LDA gives a slab model of the (001) surface of AgIrMoW (~10 Å thick, indexed on the ordered crystal's axes, outermost Mo replaced by Nb) a work function Φ of 4.00 eV.

HSE06 predicts that RaB₂SnO₆ in R3̄ has a calculated width of the largest electronic gap close to EF of 5.500 eV and a calculated highest occupied to lowest unoccupied eigenvalue gap of 5.500 eV.

PBEsol predicts that a neutral Pd vacancy (next to 11 Cu and 1 Pd) in Pd3Cu13 in Amm2 (32-atom cell) has a density of electronic states g(E) within roughly 0.4 eV on either side of the Fermi level of 0.323 states/eV per atom.

LDA predicts that HgPb₂O₂Cl₂ in C2/m (remark: doubtful: it includes the strain energy of another functional's geometry) has a formation energy from the elements of -1.17 eV/atom.

PBEsol gives a slab model of the (001) surface of Sn₆Pd₄La (~10 Å thick, indexed on the ordered crystal's axes, outermost Sn replaced by In) an average nearest-neighbor distance of 2.684 Å, a geometric thickness (center to center of the outermost atoms) of 9.220 Å and a distance from a substituent to the closest unsubstituted atom of the slab of 2.804 Å.

PBEsol+SOC predicts that a nitrogen substitutional on oxygen (site 1 of 3) in NbHfAlO₆ in P4₂nm (doped with 8.33% nitrogen) has a net μ_spin per cell of 0.999 μB, a largest atomic spin magnetic moment of 0.524 μB and a max. abs. orbital moment on a single atom of 0.001 μB.

rVV10 predicts that a neutral vacant hafnium site in SnHfTe₄ in Cmc2₁ (36-atom supercell, referenced to the pure elements) has a defect formation energy of 3.26 eV.

PBEsol predicts that the (111) surface of EuTl3 in Pm-3m (8.2 Å film) has an average nearest-neighbor distance of 3.318 Å, a height difference between the highest and lowest nuclei in the film of 5.543 Å and a smallest interatomic separation of 3.271 Å.